Computed values

Q: What does DFT (r2SCAN) give for Zr5HfP6 [C2/m, #12]?
A: The wavelength at the reflectance minimum is 580 nm and the reflectivity at the dip wavelength is 35 %.

Q: What does DFT (r2SCAN) give for PtLaSr [P4/mmm, #123]?
A: The wavelength at the reflectance minimum is 430 nm and the reflectivity at the dip wavelength is 29 %.

Q: What does DFT (r2SCAN) give for Mg3Bi [P63/mmc]?
A: The wavelength at the reflectance minimum is 600 nm and the reflectivity at the dip wavelength is 63 %.

Task: estimate the DFT (r2SCAN) result for AgRh2NiSc4 [R-3m, #166].
Answer: wavelength at the reflectance minimum 510 nm and reflectivity at the dip wavelength 29 %

Q: What does DFT (r2SCAN) give for AuSrBaGeSi2 [Fmmm, #69]?
A: The wavelength at the reflectance minimum is 720 nm and the reflectivity at the dip wavelength is 40 %.

Q: What does DFT (r2SCAN) give for In2PdZr [Cmcm, #63]?
A: The wavelength at the reflectance minimum is 390 nm and the reflectivity at the dip wavelength is 43 %.

Task: estimate the DFT (r2SCAN) result for Hf2NiN2 [I4/mmm, #139].
Answer: wavelength at the reflectance minimum 480 nm and reflectivity at the dip wavelength 27 %

Task: estimate the DFT (r2SCAN) result for Pd2AcF8 [Immm, #71].
Answer: wavelength at the reflectance minimum 510 nm and reflectivity at the dip wavelength 20 %

Q: What does DFT (r2SCAN) give for Sn2AuPd4Ca [R-3m, #166]?
A: The wavelength at the reflectance minimum is 480 nm and the reflectivity at the dip wavelength is 38 %.

Q: What does DFT (r2SCAN) give for Ru3NbHf2 [P4/mmm, #123]?
A: The wavelength at the reflectance minimum is 700 nm and the reflectivity at the dip wavelength is 49 %.

Q: What does DFT (r2SCAN) give for Sn3Ga2Ba2 [C2/m, #12]?
A: The wavelength at the reflectance minimum is 410 nm and the reflectivity at the dip wavelength is 52 %.

Q: What does DFT (r2SCAN) give for RhMo3V4 [Pmmm, #47]?
A: The wavelength at the reflectance minimum is 400 nm and the reflectivity at the dip wavelength is 58 %.

Q: What does r²SCAN+U give for SrAg3Co4O12 [Im-3]?
A: The wavelength at the reflectance minimum is 500 nm and the reflectivity at the dip wavelength is 33 %.

Task: estimate the DFT (r2SCAN) result for Pt3PdCa2As4 [P-4m2, #115].
Answer: wavelength at the reflectance minimum 440 nm and reflectivity at the dip wavelength 33 %

Q: What does DFT (r2SCAN) give for Zn16AgHf2 [R3m, #160]?
A: The wavelength at the reflectance minimum is 730 nm and the reflectivity at the dip wavelength is 54 %.

Q: What does DFT (r2SCAN) give for YScAu2 [P4/mmm]?
A: The wavelength at the reflectance minimum is 480 nm and the reflectivity at the dip wavelength is 28 %.

Task: estimate the DFT (r2SCAN) result for Al4AuBa2Si3 [P-4m2, #115].
Answer: wavelength at the reflectance minimum 490 nm and reflectivity at the dip wavelength 52 %

Q: What does DFT (r2SCAN) give for OsScGe [P-62m, #189]?
A: The wavelength at the reflectance minimum is 500 nm and the reflectivity at the dip wavelength is 46 %.

Task: estimate the DFT (r2SCAN) result for Ga3RhLa2 [Fmmm, #69].
Answer: wavelength at the reflectance minimum 550 nm and reflectivity at the dip wavelength 42 %

Task: estimate the DFT (r2SCAN) result for half-Heusler SnCoZr.
Answer: wavelength at the reflectance minimum 510 nm and reflectivity at the dip wavelength 43 %

Task: estimate the DFT (r2SCAN) result for Al2NiV [P4/mmm, #123].
Answer: wavelength at the reflectance minimum 420 nm and reflectivity at the dip wavelength 50 %

Task: estimate the DFT (r2SCAN) result for Fr2Rh3O4 [Fmmm].
Answer: wavelength at the reflectance minimum 490 nm and reflectivity at the dip wavelength 7 %

Task: estimate the DFT (r2SCAN) result for TiZr2ScN4 [P2/m, #10].
Answer: wavelength at the reflectance minimum 420 nm and reflectivity at the dip wavelength 11 %

Task: estimate the DFT (r2SCAN) result for RhCoMnGe [F-43m, #216].
Answer: wavelength at the reflectance minimum 420 nm and reflectivity at the dip wavelength 41 %